{"formula": "Si(100)-(2×1):Cl with one Cl on each dimer atom", "case": "etch step (*O)2(*SiCl)SiCl + Cl(g) → (*O)2SiCl2 + *SiCl• (Cl• breaking the Si-Si dimer bond; O inserted in two of its back bonds), 1.18 nm² cell", "xc": "HSE06-D3(BJ)//r2SCAN+rVV10 with a ωB97M-V cluster correction", "remark": "not checked against measurements; its electronic state is in doubt; without the halogen atom's spin-orbit coupling", "energy of the product relative to the separated reactants [eV]": -2.05}
{"formula": "Si_Ga near the Si3N4/GaN polar-face interfaces", "case": "4.0 Å into the GaN from interface 2, the N face, (000-1), of GaN against Si3N4, at a site bonded to 4 N, Fermi level at the VBM of GaN, against Si and α-Ga", "xc": "DFT-r2SCAN", "remark": "one site in one model; not checked against measurements", "E_f (q = +1) [eV]": -2.73}